Calculated properties

Formula, Case, Theory, Remark, "Core-level Ru 3d5/2 binding energy (from the Fermi level, calibrated to one measured line) [eV]", Core-level Ru 3d5/2 binding-energy shift (relative to the substrate's own line) [eV]
bare Ru(0001) slab, "Ru atom (bonded to 8 C, and to 3 Ru of the surface) of intact adsorbed RuCp2, θ = 0.99 nm⁻²", RPBE ΔSCF on r2SCAN+rVV10 geometries, "its lab check passed, but had no case like this; partly dissociated, with a bond stretched by over 18%; at best metastable, as a reacted form is lower; less sure for a transition metal in a compound", 279.95, -0.04